DFT results

| crystal | system | theory | remark | thermochemical threshold energy at 0 K [eV] |
|---|---|---|---|---|
| gas-phase dissociative electron attachment e⁻ + Ru(Me-amd)2(CO)2 → Ru(Me-amd)2(CO)⁻ (rearranged) + CO | Me-amd: N,N'-dimethylacetamidinato | B2GP-PLYP-D3(BJ)//ωB97X-D3(BJ) | not checked against measurements | 1.01 |
| gas-phase dissociative electron attachment e⁻ + AsCl2(NEt2) → AsCl(NEt2)⁻ + Cl | - | ωB97M-V//ωB97X-D3(BJ) | not checked against measurements | 1.89 |